Crystal  Case  Functional  Remark  Isotropic ¹⁷⁷Hf hyperfine coupling a [MHz]  Axial ¹⁷⁷Hf hyperfine coupling b (A∥ = a + 2b) [MHz]
m-hafnium(IV) oxide  Sr_Hf-H_i, charge 0, spin 1/2, about C1 symmetry, nucleus: Hf with 7 O at 2.03 to 2.28 Å, 3.91 Å from the atom with the most spin  HSE  this charge is never the stable one; the isotropic part lacks core polarization  8.33  3.39